Computed values

KCeAuSe3 (space group Cmcm)
functional: r2SCAN + SOC
valence spin splitting: 0.00 meV
valence spin splitting coefficient α: 0.00 eV Å
conduction spin splitting: 0.00 meV
conduction spin splitting coefficient α: 0.00 eV Å

Li4BeO3 (space group Cc)
functional: r2SCAN + SOC
valence spin splitting: 3 meV
conduction spin splitting: 0.00 meV

Bi2Cu2ZrO4S2 (space group I4/mmm)
functional: r2SCAN + SOC
valence spin splitting: 0.00 meV
valence spin splitting coefficient α: 0.00 eV Å
conduction spin splitting: 0.00 meV
conduction spin splitting coefficient α: 0.00 eV Å

YHfCoAs2 (space group P6_3mc)
functional: r2SCAN + SOC
valence spin splitting: 31 meV
conduction spin splitting: 54 meV

ScAl(BO3)2 (space group R-3)
functional: r2SCAN + SOC
valence spin splitting: 0.00 meV
valence spin splitting coefficient α: 0.00 eV Å
conduction spin splitting: 0.00 meV
conduction spin splitting coefficient α: 0.00 eV Å

C16H13NO2 (space group P-1)
functional: r2SCAN + SOC
valence spin splitting: 0.00 meV
valence spin splitting coefficient α: 0.00 eV Å
conduction spin splitting: 0.00 meV
conduction spin splitting coefficient α: 0.00 eV Å

TlBr5 (space group Cm)
functional: r2SCAN + SOC
valence spin splitting: 0.00 meV
valence spin splitting coefficient α: 0.08 eV Å
conduction spin splitting: 7 meV

Ba4AgSb3O12 (space group Im-3m)
functional: r2SCAN + SOC
valence spin splitting: 0.00 meV
valence spin splitting coefficient α: 0.00 eV Å
conduction spin splitting: 0.00 meV
conduction spin splitting coefficient α: 0.00 eV Å

potassium Kurrol's salt (KPO3)
functional: r2SCAN + SOC
valence spin splitting: 0.00 meV
valence spin splitting coefficient α: 0.00 eV Å
conduction spin splitting: 0.00 meV
conduction spin splitting coefficient α: 0.00 eV Å

RbCO (space group I4/mmm)
functional: r2SCAN + SOC
valence spin splitting: 0.00 meV
valence spin splitting coefficient α: 0.00 eV Å
conduction spin splitting: 0.00 meV
conduction spin splitting coefficient α: 0.00 eV Å

Ag2ScF5 (space group Pnma)
functional: r2SCAN + SOC
valence spin splitting: 0.00 meV
valence spin splitting coefficient α: 0.00 eV Å
conduction spin splitting: 0.00 meV
conduction spin splitting coefficient α: 0.00 eV Å

La2AgCuO2Te2 (space group P-4m2)
functional: r2SCAN + SOC
valence spin splitting: 0.00 meV
conduction spin splitting: 65 meV